| formula | space group | case | theory | remark | result |
|---|---|---|---|---|---|
| SnGe2 | I41/amd, #141 | - | vdW-DF-C09 | - | electronic density of states near the Fermi level (within about 0.2 eV) 0.071 states/eV per atom |
| VWS2Te2 | P-6m2, #187 | - | r2SCAN+rVV10+SOC | - | electronic density of states near the Fermi level (within about 0.2 eV) 0.453 states/eV per atom; largest single-site spin moment (m_max) 1.270 μ_B; largest single-atom μ_orb (magnitude) 0.012 μ_B |
| Hf2Si2TeSe | P4mm | - | sX-LDA | - | electronic density of states near the Fermi level (within about 0.2 eV) 0.077 states/eV per atom |
| LaIrAl6 | P4/mmm | - | r2SCAN meta-GGA | - | electronic density of states near the Fermi level (within about 0.2 eV) 0.332 states/eV per atom; arithmetic mean of the Voigt and Reuss shear moduli 57.32 GPa; E_VRH 143.7 GPa; C11 181.2 GPa; C12 48.69 GPa; C13 62.56 GPa |
| antiperovskite La3InO | Pm-3m, #221 | at 0.5 GPa | HSE06 hybrid DFT | - | electronic density of states near the Fermi level (within about 0.2 eV) 0.477 states/eV per atom |
| In5N2P2As | R3m, #160 | biaxial ε_∥ = +1.6%, (0001) plane | rev-vdW-DF2 | - | electronic density of states near the Fermi level (within about 0.2 eV) 0.088 states/eV per atom |
| Cu2HgSnSTe3 | Cm, #8 | at 3 GPa | DFT (PBEsol) | - | electronic density of states near the Fermi level (within about 0.2 eV) 0.070 states/eV per atom |
| ordered CuS0.5Te0.5 | P-4m2, #115 | biaxial ε_∥ = +1.6%, (100) plane | r2SCAN-L | - | electronic density of states near the Fermi level (within about 0.2 eV) 0.689 states/eV per atom; average Fermi velocity 4.293 10⁵ m/s; strain energy 1.909 meV per atom; average of the two in-plane principal stresses (tension taken as positive) 1.283 GPa |
| PtPd | P63/mmc | on the lattice of PtAu | BLYP | - | electronic density of states near the Fermi level (within about 0.2 eV) 2.399 states/eV per atom; average Fermi velocity 2.369 10⁵ m/s |
| Ca2AgSn | Fm-3m, #225 | - | r2SCAN meta-GGA | - | electronic density of states near the Fermi level (within about 0.2 eV) 0.403 states/eV per atom; average Fermi velocity 5.881 10⁵ m/s; polarization-averaged intraband plasma energy 4.151 eV; ρ_0λ averaged over transport directions 17.95 10⁻¹⁶ Ω m² |
| Sn2Ge5C | Cmm2, #35 | biaxial ε_∥ = +1.6%, (100) plane | DFT-LDA | - | electronic density of states near the Fermi level (within about 0.2 eV) 0.118 states/eV per atom; strain energy 5.513 meV per atom; average of the two in-plane principal stresses (tension taken as positive) 2.359 GPa |
| Rb2CdF6 | Fm-3m, #225 | - | r2SCAN meta-GGA | doubtful: a missing or small moment may come from starting with too little spin, or none | electronic density of states near the Fermi level (within about 0.2 eV) 0.980 states/eV per atom |